Simulation summary

Crystal; System; Method; Remark; Result
clean Si(001)-2×1 terminated by a monolayer of Ge; reaction Sb2(g) → Sb2* (adsorption of a growth species), surface cell area 2.36 nm²; HSE06-D3(BJ)//r2SCAN+rVV10; not checked against measurements; ΔE_ads (negative when energetically favorable) -3.91 eV
lone O2 molecule on substrate-free graphene with a C6 ring vacancy whose 6 perimeter carbon sites are occupied by oxygen; -; r2SCAN+rVV10; r2SCAN+rVV10 missed its lab check on the few such cases measured; "adsorption energy (in its physisorption well on the way out, negative if bound) -0.136 eV; adsorption energy (in its physisorption well on the way in, negative if bound) -0.126 eV; adsorption energy in the well inside the pore (vs. free gas, negative if bound) -0.136 eV; barrier to pass through the sheet from its deepest physisorption well 0.073 eV; barrier Eb from the well in the pore to the highest-energy point of the transit 0.073 eV"
one HF molecule on free-standing monolayer h-BN with a divacancy; -; HSE06-D3(BJ) on r2SCAN+rVV10 geometries; "r2SCAN+rVV10 missed its lab check on the few such cases measured; the molecule can also react with the sheet"; Ead at the equilibrium physisorption distance (negative means bound) -0.280 eV
AlMe3 adsorbed on bare amorphous InGaZnO4; adsorbed without dissociation, 0.86/nm²; ωB97M-V//r2SCAN+rVV10; "not checked against measurements; one small patch, and a learned potential made the glass; at best metastable, as a reacted form is lower in r2SCAN+rVV10"; E(adsorbate/surface) − E(surface) − ½E(Al2Me6) -1.95 eV
hydrogen-covered InP(001)-(2×2) surface; reaction GaCl(g) → GaCl* (adsorption of a growth species), one H on each dimer, 1.39 nm² cell; RPBE//r2SCAN+rVV10; not checked against measurements; adsorption energy (negative if bound) -0.20 eV
carbon atom adsorbed on the Si termination of IrSi(011); axes b < a < c, 1.3 C atoms/nm², most stable site; RPBE on rescaled rev-vdW-DF2 geometries; the same calculation in rev-vdW-DF2 missed its lab check on pure metals; E_ads = E(slab + C) − E(slab) − [E(CH4, gas) − 2 E(H2, gas)] 3.04 eV
clean GaN (10-10) facet; reaction GaCH3(g) → GaCH3* (adsorption of a growth species), surface cell area 1.32 nm²; rev-vdW-DF2//r2SCAN+rVV10; not checked against measurements; ΔE_ads (negative when energetically favorable) -2.27 eV
AlCl3 on chlorinated r-TiO2(110) with terminal and bridging Cl densities of 2.6 and 2.6 nm⁻²; adsorbed without dissociation, 0.87/nm²; RPBE-D3//r2SCAN+rVV10; "not checked against measurements; depends on the slab's thickness"; Ead referenced to 0.5 Al2Cl6 -0.80 eV
clean Si(001) 2×1; reaction GaCH3(g) → GaCH3* (adsorption of a growth species), surface cell area 2.36 nm²; r2SCAN+rVV10; not checked against measurements; ΔE_ads (negative when energetically favorable) -2.56 eV
one HF molecule on free-standing pristine hexagonal bilayer SiO2; -; HSE06-D3(BJ) on r2SCAN+rVV10 geometries; r2SCAN+rVV10 missed its lab check on the few such cases measured; "Ead at the equilibrium physisorption distance (negative means bound) -0.151 eV; adsorption energy in the well inside the pore (vs. free gas, negative if bound) -0.23 eV"
AlCl3/NiAl(110), clean surface; adsorbed without dissociation, 1.08/nm²; vdW-DF2; the same calculation in r2SCAN+rVV10 missed its lab check; Ead referenced to 0.5 Al2Cl6 -0.52 eV
AlMe2Cl adsorbed on fluorinated wurtzite ZnO(0001), with 5.6 bridging F per nm²; adsorbed without dissociation, 0.92/nm²; rev-vdW-DF2//r2SCAN+rVV10; "not checked against measurements; the slab has an unscreened polarization field; at best metastable, as a reacted form is lower in r2SCAN+rVV10; a bond of the surface opens"; adsorption energy relative to half a free dimethylaluminum chloride molecule, [AlMe2Cl]2 -1.55 eV
AlMe2Cl adsorbed on bare tetragonal SrTiO3(001), SrO-ended; adsorbed without dissociation, 0.83/nm²; ωB97M-V//r2SCAN+rVV10; "not checked against measurements; the real surface's reconstruction is left out"; adsorption energy relative to half a free dimethylaluminum chloride molecule, [AlMe2Cl]2 -3.03 eV
c(4×4)β reconstruction of clean GaAs(001); reaction P2(g) → P2* (adsorption of a growth species), surface cell area 1.28 nm²; RPBE//r2SCAN+rVV10; "not checked against measurements; a bond of the slab itself opens; includes a rearrangement of the surface"; ΔE_ads (negative when energetically favorable) -0.02 eV
H-terminated AlN(0001); reaction GaCH3(g) → GaCH3* (adsorption of a growth species), three-quarters of the surface atoms H-terminated, A = 1.00 nm² per cell; rev-vdW-DF2//r2SCAN+rVV10; not checked against measurements; ΔE_ads (negative when energetically favorable) -2.53 eV
atomic fluorine adsorbed on the Ni–Si-terminated (111) surface of NiSi; axes b < a < c, 1.3 F atoms/nm², most stable site; BEEF-vdW on rescaled rev-vdW-DF2 geometries; the same calculation in rev-vdW-DF2 missed its lab check on pure metals; adsorption energy (F taken from gaseous HF minus ½ H2, negative if exothermic) -1.80 eV